Simulation summary

AcNiZn2 [Cmcm, #63] by r²SCAN → hyperbolic spectral bandwidth Δ(ħω) 0.00 eV, mean imaginary dielectric constant ε₂ due to interband transitions at wavelengths of 800 to 2500 nm 40
Ba2CeNpS6 [P21/c] by r2SCAN+rVV10 → minimum neptunium–sulfur bond distance d_min 2.66 Å, minimum cerium–sulfur bond distance d_min 2.69 Å, minimum barium–sulfur bond distance d_min 3.15 Å
ordered Hf2.5Zr0.5Ru2 [P4/mmm, #123] by r²SCAN → heat of formation -0.67 eV/atom
La4IrTeS2 [P2/m, #10] by r2SCAN+rVV10 → density of states at the Fermi level 0.63 per eV per atom
LiBi3O4I2 [Amm2, #38] by r²SCAN → formation energy relative to the convex hull 0.0 meV per atom, E_coh 3.55 eV/atom, crystallographic density Dx 7.51 g/cm³, SOC-corrected formation energy -1.179 eV/atom
SrCu2In2 [C2/m, #12] by r²SCAN → shear modulus 23.2 GPa, E 60.5 GPa, Poisson coefficient 0.31, crystallographic density Dx 6.53 g/cm³, bulk modulus 50.6 GPa, AU 0.94
LaNiSi [I41md, #109] by r²SCAN → Ni quadrupolar coupling constant CQ (absolute value) 24.5 MHz, highest pure quadrupole resonance frequency of nickel 12.4 MHz, silicon electric field gradient (Vzz) 1.53 ×10²¹ V/m², EFG asymmetry (Si) 0.29
ErIBr2 [C2/m, #12] by r2SCAN+rVV10 shifted to the HSE06 gap (remark: 4f levels left out) → absorption threshold for vertical transitions at α = 1 μm⁻¹ 4.62 eV, calculated excess of the optical onset over the energy gap 0.38 eV, absorption threshold for vertical transitions at α = 10 μm⁻¹ 4.75 eV, α_dir(589 nm) 0.00 per μm, theoretical maximum power conversion efficiency of a 0.5 μm thick solar cell from direct absorption 0.0 %